Crystal & System & Theory & Remark & Result \\
\hline
1L-SnSe$_2$/1L-MoSe$_2$ & - & r²SCAN+rVV10 & - & E$_b$ 14.93 meV/Å^2; interfacial distance 3.522 Å; interface dipole potential step 0.01 eV \\
Pnma NiSi(111) on top of R-3 Pd$_{20}$Te$_7$(10-11) & - & r²SCAN+rVV10 & - & work of separation 3.18 J/m²; shortest interatomic distance across the interface 2.30 Å; Φ(NiSi) − Φ(Pd$_{20}$Te$_7$) -0.11 eV \\
S in place of Si at the interface of NiSi2(111) on Si(111), type B & 1.95×10¹⁴ per cm² & r2SCAN meta-GGA & a lone dopant may differ; an idealized interface; this method failed its lab check & interfacial segregation energy relative to bulk NiSi$_2$ -1.16 eV; change in the conduction-band Schottky barrier with dopant segregation (doped − undoped) -0.37 eV \\
BaSn0.75Ti0.25O3/Ba0.5Pb0.5SnO3 on KTa0.75Nb0.25O3(001) & - & a dielectric-dependent hybrid+SOC & - & valence band offset ΔE$_v$ (positive if lower in Ba$_{0.5}$Pb$_{0.5}$SnO$_3$) -0.618 eV; theoretical energy gap of BaSn$_{0.75}$Ti$_{0.25}$O$_3$ 4.732 eV; theoretical energy gap of Ba$_{0.5}$Pb$_{0.5}$SnO$_3$ 3.158 eV \\
P6$_3$/mmc Cr$_2$AlC(10-10) on top of Fm-3m ThP(100) & - & r²SCAN+rVV10 & - & work of separation 1.60 J/m²; shortest interatomic distance across the interface 2.28 Å; Φ(Cr$_2$AlC) − Φ(ThP) 1.54 eV \\
Fm-3m HoAs(100) contact on F-43m BAs(110) & - & r²SCAN+rVV10 with HSE06 band edges & this method failed a lab check: a barrier's change between two metals on one substrate; 4f levels left out & n-type barrier height 1.19 eV; p-type barrier height 0.57 eV \\
tetragonal zirconia-type ZrO$_2$(101) covered by CoAl(110) & - & r²SCAN+rVV10 with HSE06 band edges & - & n-type barrier height 1.59 eV \\
RuB$_2$(110) covered by In(101) & - & r²SCAN+rVV10 & - & work of separation 1.98 J/m²; work of adhesion (capped at twice the metal surface energy) 1.03 J/m²; angle of contact 0 degrees; film–substrate separation 2.24 Å \\